Computed values

crystal  space group  case  method  remark  result
cubic PtAl₂  Fm3̄m  solute Be atoms, rich limits set by the pure elements or spontaneous vacancies, ignoring other compounds  PBEsol on r2SCAN geometries  the same calculation in r2SCAN missed its lab check  equilibrium Ea for Al-vacancy-assisted diffusion from the ground-state site, Pt-rich 2.07 eV; Al-rich equilibrium activation enthalpy of diffusion via V_Al, with its most stable site as the zero of energy 4.48 eV
EtOH adsorbed on bare rutile GeO2(110)  -  coverage 0.93 per nm², intact  r2SCAN+rVV10  -  shortest bond from adsorbate O to surface Ge 1.98 Å; shortest H···O hydrogen-bond distance in O-H···O, adsorbate as donor 1.70 Å; largest O-H bond length change, adsorbed minus free molecule 0.050 Å; largest C-O bond length change, adsorbed minus free molecule 0.039 Å
gaseous NiMe  -  name: methylnickel  G0W0@ωB97X-D3(BJ)//ωB97X-D3(BJ)  not checked against measurements  ionization energy of occupied level 7, counted from the highest, degenerate levels grouped 10.6 eV; ionization energy of occupied level 8, counted from the highest, degenerate levels grouped 11.5 eV; ionization energy of occupied level 9, counted from the highest, degenerate levels grouped 13.4 eV; ionization energy of occupied level 10, counted from the highest, degenerate levels grouped 13.4 eV; ionization energy of occupied level 11, counted from the highest, degenerate levels grouped 21.2 eV
diffusion of the pair of substitutional P and a vacancy on Ni sites along the Σ7 (321)[-111] symmetric tilt grain boundary in CsCl-type NiAl  -  -  DFT (r2SCAN)  not checked against measurements  barrier height for diffusive migration along [1̄11] 1.90 eV; barrier height for diffusive migration along [14̄5] 1.90 eV
C_O + H near the interface of amorphous HfO₂ on amorphous InGaZn₄O₇  -  0.2 Å into the amorphous HfO2 from interface 1  hybrid DFT (HSE06)  one site in one model; the passivant doesn't stay bonded at the defect; this method missed its lab check  C1̄3 A_iso for the atom with the most unpaired spin in the +4 charge state 107.7 MHz
AP-InS/ZrSe₂ with GaSe-type InS above ZrSe₂, AbC BaaB stacking  -  sites lettered from the bottom, anions in capitals, strained to a common lattice  DFT (LDA)  not checked against measurements  energy relative to AbC AccA stacking 20.64 meV per unit cell; interlayer spacing d (between the facing atomic planes) 2.930 Å; change in electrostatic potential from the bottom vacuum to the top vacuum -97.2 mV; rigid-layer shear mode frequency 11.7 1/cm; rigid-layer breathing mode frequency 28.9 1/cm
interstitial C near the interface of SiO2 on 4H-SiC(1-100)  -  1.0 Å into the amorphous SiO2 from interface 2, bonded to 1 C + 3 Si at charge +2, bonded to 1 C + 2 Si at charge -2, Fermi level at the VBM of 4H-SiC, against graphite  HISS  one site in one model; not converged with the cell's size; its depth differs with its charge; not checked against measurements  formation energy (q = -2) 9.87 eV
gallium zinc oxide (amorphous, 1 Ga per 1 Zn)  -  O atom (of those within 4 Å) whose 1s level changes most at an O vacancy holding one H (charge -1; with two electrons trapped on metals)  r2SCAN ΔSCF  not checked against measurements; a learned potential made the glass; some sites may ionize in a larger cell; some sites aren't minima in HSE06; some sites include a lasting rearrangement of the glass  1-sigma scatter of the oxygen 1s core-electron binding energy shift (ΔCEBE) across 27 sites 0.40 eV
reaction Ir(cod)(Cp)* → Ir(cyclo[CCH2CH2CHCHCH2CH2CH])(Cp)* + H* on Ir(211) precovered with 7.7 CO per nm²  -  1.82 nm² cell, cod: 1,5-cyclooctadiene  optB88-vdW//rev-vdW-DF2  the same calculation in rev-vdW-DF2 missed its lab check on clean surfaces' barriers; any barrier to entering the layer is left out  apparent activation barrier, referenced to the gas-phase reactant -1.14 eV
wurtzite ZnO  P63mc  Ag on Zn's site next to a vacancy of O, in its lowest form at each charge  hybrid DFT (HSE06)  not checked against measurements  Fermi level above EV at which the stable charge state changes between +2 and +1, for a hydrostatic volume change of -1.5% 0.192 eV; Fermi level above EV at which the stable charge state changes between +2 and +1, for a hydrostatic volume change of +1.5% 0.314 eV; Fermi level above EV at which the stable charge state changes between +2 and +1, with +2% biaxial strain in the (001) plane 0.510 eV; ε(+2/+1) − E_VBM for the lowest-energy orientation under [100] uniaxial stress at -1% strain 0.216 eV; ε(+2/+1) − E_VBM for the lowest-energy orientation under [100] uniaxial stress at +1% strain 0.304 eV
gaseous ZnF(OH)  -  name: fluoro(hydroxo)zinc  binary-encounter-Bethe (BEB) theory on G0W0 levels//ωB97X-D3(BJ)  not checked against measurements  electron-impact total ionization cross section (TICS) at 12 eV 0.0111 Å²; electron-impact total ionization cross section (TICS) at 15 eV 0.365 Å²; electron-impact total ionization cross section (TICS) at 20 eV 1.37 Å²; electron-impact total ionization cross section (TICS) at 30 eV 3.10 Å²; electron-impact total ionization cross section (TICS) at 50 eV 4.96 Å²; electron-impact total ionization cross section (TICS) at 70 eV 5.74 Å²
amorphous In-Zn oxide (In:Zn = 1:1)  -  Zn atom (bonded to 4 O; 2.56 Å from the defect) at interstitial H (charge -1; as a hydroxyl; nearest metals Zn at 2.6 Å, Zn at 2.6 Å, In at 2.7 Å, In at 2.7 Å and Zn at 3.0 Å)  DFT (r2SCAN)  such values missed their lab check; a learned potential made the glass; it may ionize in a larger cell; metals trap two of the electrons, and in HSE06 such forms are almost never as stable as charge +1; includes a lasting rearrangement of the glass; the sign means little, as η is near 1  electric quadrupole interaction constant C_Q(⁶⁷Zn) 32.3 MHz; EFG tensor asymmetry 0.92
amorphous Ga-Zn oxide (Ga:Zn = 2:1)  -  O atom (bonded to 2 Ga and 1 Zn; 3.11 Å from the defect) at an O vacancy (charge 0; the missing O was bonded to 2 Ga and 1 Zn; nearest metals Ga at 1.4 Å, Ga at 1.6 Å, Zn at 2.4 Å, Ga at 3.1 Å and Ga at 3.3 Å)  LAK on r2SCAN geometries  such values missed their lab check; a learned potential made the glass  ¹⁷O quadrupole coupling constant (C_Q) 3.96 MHz
lone Cl atom on free-standing graphene missing two adjacent carbon atoms  -  -  r2SCAN+rVV10  r2SCAN+rVV10 missed the one such barrier measured; bonds of the sheet break open  permeation barrier across the sheet relative to the landing site 1.43 eV; energy at the permeation saddle point (free-atom limit taken as zero) 0.03 eV; transition-state energy for passing through the sheet, relative to ½ Cl₂ 1.32 eV; energy relative to an adatom on the pristine sheet, at the transition state for passing through 0.92 eV
cubic TiC  Fm3̄m  vacancy-assisted Sb migration, on Ti's site, paired with a vacancy of Ti  DFT (r2SCAN)  this method missed its lab check; a lower path may be missing  activation energy of diffusion at a fixed vacancy concentration 3.66 eV
SiH3(NMe2) adsorbed on fluorinated bixbyite In2O3(111), with 10.1 F per nm²  -  coverage 0.56 per nm², intact  r2SCAN+rVV10  one of several forms of this termination  Q_Bader(adsorbate), net 0.22 e; change in vacuum level on adsorption -0.71 eV
gaseous Co(CO)(NO)(PF3)  -  name: carbonyl(nitrosyl)(trifluorophosphine)cobalt  G0W0@ωB97X-D3(BJ)//ωB97X-D3(BJ)  not checked against measurements; spin-contaminated  ionization energy of occupied level 19, counted from the highest, degenerate levels grouped 17.7 eV; ionization energy of occupied level 20, counted from the highest, degenerate levels grouped 18.9 eV; ionization energy of occupied level 21, counted from the highest, degenerate levels grouped 19.6 eV; ionization energy of occupied level 22, counted from the highest, degenerate levels grouped 19.7 eV; ionization energy of occupied level 23, counted from the highest, degenerate levels grouped 20.7 eV; ionization energy of occupied level 24, counted from the highest, degenerate levels grouped 22.5 eV
wurtzite AlN  -  O_{N}-Ge_{Al} complex, charge +1, spin 1/2, about Cs symmetry, nucleus: Al with 1 O at 1.83 Å and 3 N at 1.86 to 1.89 Å, 3.29 Å from the atom with the most spin, mean of 2 alike  r2SCAN on HSE06 geometries  this charge is never the stable one; the isotropic part lacks core polarization  isotropic hyperfine parameter a for ²⁷Al -4.42 MHz; ²⁷Al anisotropic hyperfine constant b (A∥ = a + 2b) 0.63 MHz
initially clean Nb(110) after adsorption of 13.0 N atoms per nm²  -  reaction NH3(g) → N(surface) + 3/2 H2(g), 0.92 nm² cell  rev-vdW-DF2//r2SCAN+rVV10  r2SCAN+rVV10 missed its lab check; a rebuilt layer, which a real surface needn't reach  mean reaction energy between zero coverage and this coverage -1.78 eV
bare Ni(111)  -  etch step SF6(g) → 3 F (each on 1 Ni) + SF3 (near the surface, with no covalent bond to it), where the SF3 is held as a cation (SF6 breaking its S-F bond), 0.83 nm² cell  RPBE//r2SCAN+rVV10  not checked against measurements  reactant adsorption energy before reaction (negative means binding) 0.20 eV; reaction energy from the separated reactants to the product -1.13 eV
alpha-Al2O3  R-3c  Re on Al's site, charge -1, spin 1/2, about C1 symmetry, nucleus: Al with 6 O at 1.81 to 1.99 Å, 3.51 Å from the atom with the most spin  DD-PBE0 on HSE06 geometries  the isotropic part lacks core polarization  isotropic hyperfine parameter a for ²⁷Al 6.31 MHz; ²⁷Al anisotropic hyperfine constant b (A∥ = a + 2b) 0.79 MHz
indium zinc oxide (amorphous, 1 In per 3 Zn)  -  O atom (bonded to 2 In and 2 Zn at 1.97 to 2.25 Å), defect-free, quenched sample 7  r2SCAN with semicore states  such values missed their lab check; a learned potential made the glass  ¹⁷O quadrupole coupling constant (C_Q) 1.58 MHz
indium zinc oxide (amorphous, 1 In per 2 Zn)  -  In atom (bonded to 6 O; to 5 O without the defect; 2.49 Å from the defect) at interstitial H (charge +1; as a hydroxyl; nearest metals In at 2.5 Å, In at 2.5 Å, In at 2.6 Å, In at 2.7 Å and In at 3.5 Å)  LAK on r2SCAN geometries  such values missed their lab check, which had only other elements; a learned potential made the glass; includes a lasting rearrangement of the glass  nuclear quadrupole interaction constant C_Q(¹¹⁵In) -182 MHz
amorphous In-Ga-Zn oxide (In:Ga:Zn = 1:3:6)  -  O atom (bonded to 1 Ga and 2 Zn; 1.66 Å from the defect) at interstitial H (charge -1; as a hydroxyl; nearest metals Zn at 2.3 Å, Zn at 2.3 Å, Zn at 2.6 Å, Zn at 2.7 Å and In at 2.8 Å)  LAK on r2SCAN geometries  such values missed their lab check; a learned potential made the glass; metals trap two of the electrons, and in HSE06 such forms are almost never as stable as charge +1  ¹⁷O quadrupole coupling constant (C_Q) 4.50 MHz
single Al atom adsorbed on the Se side of free-standing 2H Janus MoSSe monolayer  -  -  dielectric-dependent range-separated hybrid r2SCAN  such values missed their lab check  E(1+/0) - E_VBM 1.78 eV; E_CBM - E(1+/0) 0.81 eV; (+1/0) charge transition level relative to the vacuum level -4.55 eV
non-crystalline In–Ga–Zn oxide with [In]:[Ga]:[Zn] = 2:1:2  -  O atom (bonded to 1 Ga and 3 Zn; 3.34 Å from the defect) at an O vacancy (charge +2; the missing O was bonded to 2 In and 1 Zn; nearest metals In at 1.7 Å, In at 2.4 Å, Zn at 2.8 Å, Ga at 3.1 Å and Zn at 3.5 Å)  LAK on r2SCAN geometries  such values missed their lab check; a learned potential made the glass  ¹⁷O quadrupole coupling constant (C_Q) 1.74 MHz
non-crystalline In–Ga–Zn oxide with [In]:[Ga]:[Zn] = 2:1:3  -  O atom (bonded to 4 Zn; 3.42 Å from the defect) at an O vacancy (charge +2; the missing O was bonded to 2 In and 2 Zn; nearest metals In at 2.3 Å, In at 2.6 Å, Zn at 2.7 Å, Zn at 3.0 Å and Zn at 3.1 Å)  DFT (r2SCAN)  not checked against measurements; a learned potential made the glass; without the cell's charged background, about 0.2 eV higher per unit of positive charge; with the core hole its sign may differ  initial-state oxygen 1s core-electron binding energy minus its mean value in the film without defects 0.74 eV; defect-induced initial-state shift in the O 1s binding energy of the same atom 0.39 eV
polar orthorhombic (Pca21) HfO2 with Sc on 12.5% of the cation sites and compensating vacancies on 3.12% of the O sites  -  (111) film at +2% biaxial strain, one quasi-random Hf28Sc4O62 cell, uniform polarization reversal with oxygen crossing the cation planes, through Pbcm  DFT (PBEsol)  the same calculation in r2SCAN+rVV10 missed its lab check; real films switch at far lower fields  Ec,int from the path's maximum slope, forward direction 17.5 MV/cm; intrinsic coercive field from the maximum slope of the switching path, backward 18.1 MV/cm
thermal ALD of Ru on Ru(10-15) from Ru(Me-amd)2(CO)2, then O2  -  doses: 10 Pa for 2 s then 100 Pa for 10 s, with 5 s purges, Me-amd: N,N'-dimethylacetamidinate  a mean-field microkinetic model on r2SCAN+rVV10//rev-vdW-DF2 (worse than guessing on published processes)  this model missed its lab check; every site acts as a step edge in the model; the precursor already loosens a ligand as it lands; the model has no sink for the precursor's carbon, so any that stays limits growth; saturation is unsure, as dense layers rebuild the surface; no growth of Ru, with solid RuO2 favoured; that may be false, as this functional puts deposition too far uphill  net Ru growth per cycle at 100 °C 0.00 atoms/nm²; net Ru growth per cycle at 200 °C 0.00 atoms/nm²
excess fluorine atom in a-Ta₅₀C₂₅N₂₅  -  mean over cells  r2SCAN on a learned potential's geometries  an unconverged hop may be higher; a learned potential made the glass  mean hop length along the easiest spanning path 1.3 Å
diffusion of P along the Cu(111)–TaN(0001) coincidence boundary, with N-terminated WC-type TaN  -  matched at 4:3 surface cells, rotated by 30°, TaN strained by -0.6% and -0.6%  DFT (r2SCAN)  this method missed its lab check; an idealized interface  energy of the segregated solute minus that at its most stable site in bulk Cu -0.45 eV
cubic InAs  F4̄3m  in shear on (111) along [11-2], other stresses relaxed  HSE06 on r2SCAN geometries  the same calculation in r2SCAN missed its lab check  ideal shear strength (estimated at the r2SCAN peak strain) 4.30 GPa